{"formula": "orthorhombic Cu5AuPt6", "sg": "Immm", "xc": "EAM (force field)", "bulk modulus [GPa]": 202}
{"formula": "rhombohedral Zn5HgS4Te2", "sg": "R3", "case": "S-site P (site 1 of 2), 1 out of 8", "xc": "HSE06", "calculated widest gap near the Fermi level [eV]": 1.498, "calculated gap between filled and empty levels [eV]": 0.000}
{"formula": "trigonal Al3AgNiPt", "sg": "P3m1", "xc": "r2SCAN", "remark": "doubtful", "density of states within about 0.2 eV of the Fermi level [states/eV per atom]": 0.350}
{"formula": "orthorhombic Ag2K3F7", "sg": "Ccce", "case": "neutral vacancy on the Ag sublattice, 24-atom host supercell", "xc": "HISS", "density of states within about 0.4 eV of the Fermi level [states/eV per atom]": 0.102}
{"formula": "orthorhombic Ir2CaB2(010) surface", "sg": "Fddd", "case": "9.2 Å thin film", "xc": "HSE06", "density of states within about 0.2 eV of the Fermi level [states/eV per atom]": 0.286}
{"formula": "orthorhombic WNbC2", "sg": "Imm2", "xc": "r2SCAN", "density [g/cm³]": 11.38, "mean distance to the nearest neighbour [Å]": 2.197, "mean distance from W to its 6 nearest neighbours [Å]": 2.224, "mean distance from Nb to its 6 nearest neighbours [Å]": 2.248}
{"formula": "Bi2SSe2", "case": "neutral vacancy on the Se sublattice (6-fold site) in a sheet, 35-atom cell, μi = μi(pure element)", "xc": "HSE06", "formation energy [eV]": 2.00}
{"formula": "tetragonal YSrSb", "sg": "I4/mmm", "case": "Sb-site P, 10% P-doped", "xc": "r2SCAN", "density of states within about 0.4 eV of the Fermi level [states/eV per atom]": 0.918}
{"formula": "trigonal Ag2TeI6", "sg": "P-31m", "case": "freestanding sheet, 4 layers thick", "xc": "HSE06+D3", "ionization energy [eV]": 6.46}
{"formula": "hexagonal Ga3MnCa3Ge2(10-10) surface", "sg": "P-62m", "case": "6.0 Å thin film", "xc": "PBEsol+DMFT", "calculated band gap [eV]": 0.00}
{"formula": "Sc6MoAs2", "sg": "P-62m", "case": "(10-10) surface, 6.3 Å film", "xc": "WC", "remark": "doubtful", "work function [eV]": 2.37}
{"formula": "monoclinic In3ScS6", "sg": "P21/m", "xc": "PBEsol", "lattice constant a [Å]": 10.57, "lattice constant b [Å]": 3.768, "lattice constant c [Å]": 10.98}
{"formula": "cubic Pt3Mg(111) surface", "sg": "Pm-3m", "case": "6.8 Å thin film", "xc": "r2SCAN+SOC", "work function [eV]": 4.97}
{"formula": "Pt3VS4Se4", "case": "freestanding sheet", "xc": "BLYP", "remark": "doubtful", "ionization energy [eV]": 5.01}
{"formula": "stannite copper cadmium germanium selenide(100) surface", "sg": "I-42m", "case": "14.3 Å thin film", "xc": "r2SCAN", "ionization energy [eV]": 5.76}
{"formula": "K2ThF6", "sg": "P-62m", "case": "O substituting for F (10-fold site), 16.7% O", "xc": "r2SCAN", "calculated widest gap near the Fermi level [eV]": 4.064, "calculated gap between filled and empty levels [eV]": 1.973}
{"formula": "tetragonal Sn5AuSb4(100) surface", "sg": "I4/mmm", "case": "8.5 Å thin film", "xc": "HISS", "remark": "doubtful: it includes the strain energy of another functional's geometry", "surface energy [J/m2]": 0.32}
{"formula": "monoclinic Pb6Se5", "sg": "C2/m", "xc": "PBEsol", "volume [Å³/atom]": 29.3}
{"formula": "orthorhombic Cd2BeSeTe2(100) surface", "sg": "Imm2", "case": "8.4 Å thin film", "xc": "HSE06", "ionization energy [eV]": 5.68}
{"formula": "cubic In7Te", "sg": "Fm-3m", "case": "neutral antisite In on the Te sublattice, 32-atom host supercell, Te-rich regime", "xc": "PET-MAD-S 1.6 (machine-learned potential)", "formation energy [eV]": 0.75}
{"formula": "rutile germanium(IV) oxide", "sg": "P42/mnm", "case": "Ge-site Ru, 1 out of 8", "xc": "PBEsol", "substitution energy [eV]": 2.46}
{"formula": "rhombohedral Ti3Ta5C8", "sg": "R3m", "case": "Ta-site Nb (site 3 of 5), 6.67% Nb-doped", "xc": "HSE06", "density of states within about 0.4 eV of the Fermi level [states/eV per atom]": 0.229}
{"formula": "tetragonal Co2Sr3O4Cl2", "sg": "I4/mmm", "xc": "r2SCAN", "calculated band gap [eV]": 0.00}
{"formula": "rhombohedral ZnAg2Sr", "sg": "R-3m", "xc": "r2SCAN+SOC", "formation energy [eV/atom]": -0.22}